Calculations on the gas-phase dissociative ionization e⁻ + ZrHCl → ZrH⁺ + Cl + 2 e⁻ with ωB97M-V//ωB97X-D3(BJ) (remark: not checked against measurements) yield a thermochemical onset at 0 K of 11.69 eV.
Calculations on an O atom (bonded to 1 In and 2 Ga; 3.05 Å from the defect) at interstitial H (charge -1; as a hydroxyl; nearest metals Zn at 2.5 Å, In at 2.8 Å, Ga at 2.9 Å, In at 2.9 Å and Ga at 3.5 Å) in InGaZnO₄ in a low-density amorphous state at 4.75 g/cm³ with LAK on r2SCAN geometries (remark: such values missed their lab check; a learned potential made the glass; it may ionize in a larger cell; metals trap two of the electrons, and in HSE06 such forms are almost never as stable as charge +1; includes a lasting rearrangement of the glass) yield a ¹⁷O QCC (C_Q) of 5.08 MHz.
Calculations on (1-ethyl-1,4-cyclohexadiene)(ethylbenzene)ruthenium adsorbed on bare Ru(0001) (1.01 nm² cell) with r2SCAN+rVV10 (remark: crowded by its periodic images; the adsorbed molecule has a nearly broken bond) yield a change in surface dipole moment per simulation cell upon adsorption (positive when its positive end faces outward) of 0.95 e Å, a work-function shift on adsorption of -1.74 eV, an adsorption-energy ZPE correction of -0.23 eV and a harmonic adsorption entropy at 250 °C and 1 bar of -204 J/(mol K).
Calculations on hexafluorobutadiene adsorbed on α-cristobalite SiO2(101) with 2.4 OSiMe3 and 2.4 OH per nm² (coverage 0.61 per nm², intact) with rev-vdW-DF2//r2SCAN+rVV10 (remark: not checked against measurements; one of several forms of this termination; at best metastable, as a reacted form is lower in r2SCAN+rVV10) yield a binding energy to the surface (negative if bound) of -0.40 eV.
Calculations on a shorted ferroelectric capacitor with P4mm PbTiO₃(001) meeting the terminal Co plane of CoAl(001) at both interfaces (17 cation planes thick, ending in PbO, CsCl-type CoAl strained to fit the film, abrupt single-domain model, planes counted from the interface that the polarization points away from) with r2SCAN+rVV10 (remark: not checked against measurements) yield a Bader charge averaged over the cations in cation plane 13 of 1.43 e, a Bader charge averaged over the cations in cation plane 14 of 2.29 e, a Bader charge averaged over the cations in cation plane 15 of 1.42 e, a Bader charge averaged over the cations in cation plane 16 of 2.25 e and a Bader charge averaged over the cations in cation plane 17 of 0.97 e.
With ωB97M-V/SMD//B3LYP-D4, we obtain for the initial intermediate in the scission of the Si-N bond of Si(NH₂)₃-N(SiH₃)₂, a molecular model of silicon nitride, by HF(aq) (3 further explicit waters, etchant at 1 mol/L, associative path; at this point: adduct) a Si–N(leaving group) Wiberg bond index of 0.65, a charge of the central Si in Knizia's intrinsic atomic orbital scheme of 1.76 e, a q_IAO(leaving N) of -1.34 e and a Wiberg index of the Si–F bond just formed of 0.48.
Calculations on the reaction Si3H8(g) → SiH(SiH3)2* + H* (dissociative adsorption) at the two atoms of the upper terrace's last dimer (bare Si and bare Si) on clean 2×1-reconstructed Si(001) surface containing rebonded SB steps (4.73 nm² cell) with r2SCAN+rVV10 (remark: the steps were kept buckled, though a level form with spins is lower in some methods) yield a d(Si–Si) at the TS (bond formed) of 2.94 Å, a d(H–Si) at the TS (bond formed) of 1.62 Å, a TS bond length of the Si–H bond that is cleaved of 1.70 Å and a lower bound on ν_imag at the transition state of 90 cm⁻¹.
With DD-RSH-CAM, we obtain for a Ge substitutional on B (Ge_B) in cubic boron arsenide (space group F4̄3m) (remark: this charge state isn't settled) a nearest-neighbour Ge–As distance, charge state 0 of 2.31 Å and a distance of the Ge atom from the lattice site, charge 0 of 0.01 Å.
With rev-vdW-DF2//r2SCAN+rVV10, we obtain for the reaction N-H* + Si2Cl6 → N-SiCl3* + SiHCl3 on amorphous Si₃N₄ with 4.3×10¹⁴ cm⁻² NH₂ and 4.3×10¹⁴ cm⁻² NH (1.16 nm² cell) (remark: not checked against measurements; its edge-sharing tetrahedra may be unusually reactive; one patch of a glass that a learned potential made; the slab has a lower form) a reaction energy before product desorption, relative to the separated reactants of -1.38 eV, a net reaction energy with reactants and products at infinite separation of -0.99 eV and a reaction energy for desorption of the gaseous product of 0.39 eV.
Calculations on perovskite LaAlO3 ((001) film at -2% biaxial strain, space group I4/mcm, pseudocubic axes a ≤ b) with DFT (LDA) (remark: the same calculation in PBEsol on the r2SCAN+rVV10 structure missed its lab check) yield a high-frequency dielectric constant along a of 4.70, an ε_∞ along b of 4.70 and an optical permittivity ε_∞ along c of 4.88.
Calculations on the reaction HCl* → Cl* + H* on Rh(111) with rev-vdW-DF2 (remark: this method missed its lab check; no saddle was found on the path) yield a peak energy of the proposed reaction pathway with respect to the adsorbed reactant of 0.00 eV and a peak energy of the proposed reaction pathway with respect to the gaseous reactant of -0.32 eV.
With RPBE + Boltzmann transport, we obtain for SnAuCu (space group I4/mmm) (remark: the same calculation in r2SCAN missed its lab check) a ρ_ph along the a axis at 373 K of 15.6 μΩ cm, a ρ_c(373 K), phonon-limited of 21.9 μΩ cm and a phonon-limited electrical resistivity at 373 K, averaged over directions of 17.2 μΩ cm.
Calculations on Zr(NEtMe)4 adsorbed on bare CoSi2(111), ending in a Si-Co-Si trilayer (coverage 0.91 per nm², intact) with r2SCAN+rVV10 (remark: not checked against measurements) yield a binding energy to the surface (negative if bound) of -3.97 eV.
With a collision-limit estimate on ωB97M(2)//PBE0-D3(BJ), we obtain for the gas-phase reaction MoO2Cl2(NH3) → MoO2Cl2 + NH3 (remark: not checked against measurements) a log10(k∞,max/s⁻¹) at 200 °C of 10.0, a log10(k∞,max/s⁻¹) at 300 °C of 11.3 and a log10(k∞,max/s⁻¹) at 400 °C of 12.1.
Calculations on the reaction Cl(surface) + HF(g) → F(surface) + HCl(g) on Si₀.₅Ge₀.₅(100)-(2×1) with one Cl on each dimer atom, after exchanging 4.9 Cl per nm² for F (1.23 nm² cell) with RPA@PBEsol//r2SCAN+rVV10 (remark: r2SCAN+rVV10 missed its lab check on metals; a rebuilt layer, which a real surface needn't reach; one random arrangement of the alloy) yield an integral reaction energy at this coverage, averaged from zero coverage of -0.05 eV.
Calculations on a Ga atom (neighbours O at 1.82, 1.83 and 1.89 Å; nearest metal Ga at 2.89 Å; 1.87 Å from the defect) at an O vacancy (charge +1; the missing O was bonded to 3 Ga; nearest metals Ga at 1.7 Å, Ga at 1.9 Å, Ga at 2.6 Å, Zn at 3.4 Å and Ga at 3.4 Å) in amorphous InGaZnO_x (In/Ga/Zn molar ratio 1/4/1) with DFT-r2SCAN (remark: not checked against measurements; a learned potential made the glass; this method's Ga and In couplings were 30 to 70% too small in two measured radicals; the isotropic part lacks core polarization; this form is never the stable one in HSE06) yield a ⁶⁹Ga isotropic hyperfine coupling constant of 577 MHz, a principal ⁶⁹Ga hyperfine coupling constant of smallest magnitude of 534 MHz, an intermediate-magnitude principal component of the gallium-69 hyperfine interaction of 536 MHz and a ⁶⁹Ga hyperfine tensor eigenvalue of greatest magnitude of 660 MHz.
With B3LYP-D4/C-PCM, we obtain for the first intermediate in the aqueous cleavage of the Ti-N bond of Ti(NH2)3-NHTi(NH2)3 (a cluster model of a nitrogen-rich nitride of Ti) by H2O2 (keeping its O-O bond) (3 further explicit waters, etchant at 1 mol/L, a path on which the metal first binds the new group; at this point: with the bond whole and a new group other than water on the metal) a Ti–N distance to the leaving group of 2.191 Å.
Calculations on an In atom (bonded to 5 O; 3.35 Å from the defect) at interstitial H (charge +1; as a hydroxyl; nearest metals In at 2.6 Å, In at 2.7 Å, Zn at 2.9 Å, In at 2.9 Å and In at 3.1 Å) in amorphous InGaZnO_x (In/Ga/Zn molar ratio 3/1/1) with DFT-r2SCAN (remark: such values missed their lab check, which had only other elements; a learned potential made the glass) yield a C_Q(¹¹⁵In) of -315 MHz and an electric field gradient asymmetry parameter of 0.87.
With r2SCAN+rVV10, we obtain for InCp adsorbed on hydroxylated wurtzite ZnO(0001), with 5.6 bridging OH per nm² (coverage 0.92 per nm², intact) (remark: partly dissociated, with a bond stretched by over 18%; the slab has an unscreened polarization field; a bond of the surface opens) a deformation energy of the surface of 1.78 eV, an adsorbate deformation energy of 0.53 eV, an interaction energy of the deformed adsorbate and surface of -3.71 eV and a nonlocal dispersion component of E_ads of -0.34 eV.
With DD-RSH-CAM, we obtain for a C substitutional on F (C_F) in rutile magnesium fluoride (space group P4₂/mnm) (remark: this charge state isn't settled) a nearest-neighbour C–Mg distance, charge state -3 of 2.08 Å and a distance of the C atom from the lattice site, charge -3 of 1.23 Å.
Calculations on an O atom (neighbours Ga at 1.82 Å (which has 4 O), Ga at 2.02 Å (4 O), In at 2.12 Å (5 O); 2.57 Å from the defect) at interstitial H (charge -1; as H on metal; nearest metals Ga at 1.6 Å, Ga at 2.4 Å, Ga at 2.7 Å, Ga at 2.8 Å and Zn at 3.4 Å) in amorphous InGaZnO_x (In/Ga/Zn molar ratio 1/2/1) with LAK on r2SCAN geometries (remark: such values missed their lab check; a learned potential made the glass; usually not the lowest form at this charge) yield a ¹⁷O QCC (C_Q) of 3.92 MHz and an electric field gradient asymmetry parameter of 0.34.
With ωB97M-V//ωB97X-D3(BJ), we obtain for the gas-phase dissociation InMe2(SiH3)⁻ → InMe2 + SiH3⁻ (remark: not checked against measurements) a reaction energy for dissociation at 0 K of 1.90 eV.
With ωB97M-V//ωB97X-D3(BJ), we obtain for gaseous SiMe3(nBu) (name: butyltrimethylsilane) a contribution of carbon 2p atomic orbitals to the molecular orbital that loses an electron on vertical ionization of 72 %, a contribution of silicon 3p atomic orbitals to the molecular orbital that loses an electron on vertical ionization of 14 %, a contribution of hydrogen 1s atomic orbitals to the molecular orbital that loses an electron on vertical ionization of 10 % and a root-mean-square radius of the orbital emptied on vertical ionisation of 2.1 Å.
With r2SCAN-D4//ωB97X-D3(BJ), we obtain for the gas-phase dissociation SiCl3(StBu) → SiCl2(StBu) + Cl (remark: not checked against measurements) a 0 K bond dissociation energy of 4.47 eV.
Calculations on the gas-phase dissociative ionization e⁻ + ZnHEt → ZnH + C2H5⁺ + 2 e⁻ with CCSD(T)//ωB97X-D3(BJ) (remark: not checked against measurements) yield a thermochemical onset at 0 K of 11.10 eV.
With DFT-r2SCAN, we obtain for O vacancy near the amorphous HfO₂/amorphous In₃GaZn₂O₈ interface (0.5 Å into the amorphous In3GaZn2O8 from interface 1, total charge 0, reaction: the O vacancy + H2 → 2 H on its cations) (remark: one path at one site in one model; not checked against measurements) an initial-state energy on the reaction path, measured from the bare neutral site and isolated H₂ of 0.33 eV, a relative energy of the transition state (zero: separated neutral site and H₂ gas molecule) of 1.34 eV and a formation energy of the final state from the neutral site and gas-phase H₂ of 0.38 eV.
Calculations on the coincidence interface of Cu(111) with N-terminated wurtzite AlN(000-1) (matched at 13:9 surface cells, rotated by 13.9°, AlN strained by -2.2% and -2.2%) with RPBE (remark: the same calculation in r2SCAN missed its lab check; an idealized interface; the clean interface may be only metastable) yield a work of adhesion of 2.43 J m-2 and a work of separation with each face keeping its interfacial atoms of 3.01 J m-2.
With r2SCAN+rVV10, we obtain for the reaction SiH3(NSi2H6) → SiH3* + NSi2H6* on Cu (111), bare (0.88 nm² cell) (remark: this method missed its lab check on barriers) a reaction barrier from the adsorbed state of 0.82 eV and an E_TS − E(separated reactants) of -0.50 eV.
Calculations on MoO₂Cl₂* on bixbyite In₂O₃(111) fluorinated with 3.4 bridging F per nm² (coverage 0.56 per nm², intact) with r2SCAN+rVV10 (remark: not checked against measurements; a bond of the surface opens) yield a binding energy to the surface (negative if bound) of -1.92 eV.
With r2SCAN+rVV10, we obtain for Mo(CO)₆ adsorbed on hydroxylated m-ZrO₂(1̄11), 4.5 bridging OH nm⁻² (coverage 0.75 per nm², intact) (remark: not checked against measurements) a binding energy to the surface (negative if bound) of -0.72 eV.
With r2SCAN+rVV10//rev-vdW-DF2, we obtain for formation of cyclo[C(CH₂CH₃)(Si)CHCHCHCH]* and I* from cyclo[C(CH₂CH₃)(SiI)CHCHCHCH]* on the NiSi(111) facet with Ni/Si termination (remark: not checked against measurements) a reaction energy for separately adsorbed reactants and products of -0.71 eV.
With r2SCAN-D4//ωB97X-D3(BJ), we obtain for the gas-phase dissociative electron attachment e⁻ + AlCl(NEtMe) → AlCl + NEtMe⁻ (remark: not checked against measurements) a thermochemical onset at 0 K of 1.50 eV.